DFT results

cubic B6 Mn21 Tm2 in Fm-3m | PBE | E_form -0.13 eV/atom
trigonal Ga1 Li1 S2 in P3m1 | PBEsol | arithmetic mean of the Voigt and Reuss shear moduli 17.08 GPa | VRH Young's modulus 45.27 GPa | single-crystal elastic constant C11 83.14 GPa | single-crystal elastic constant C12 40.40 GPa | single-crystal elastic constant C13 22.84 GPa | single-crystal elastic constant C33 60.71 GPa
Mo2SSe3, sheet | PBE | harmonic average of the effective mass of holes over crystal directions 0.597 mₑ
h-BN in P63/mmc, (0001) in-plane biaxial strain of -1.5% | LDA | electron effective mass m* 0.51 mₑ